Computed values

Within DD-r2SCANH with spin-orbit coupling, chalcopyrite BeGeP2 is found to have a calculated band-gap energy of 1.62 eV.